monoclinic LuYO2(O2) in Cm, no. 8, element: O by r2SCAN, initial state alone → mean initial-state estimate of the O 1s binding energy 527.44 eV, range of the initial-state estimates of O 1s over the sites 2.18 eV
CaAl2O4 in P21/m, element: O by r2SCAN, initial state alone → mean initial-state estimate of the O 1s binding energy 526.02 eV, range of the initial-state estimates of O 1s over the sites 0.42 eV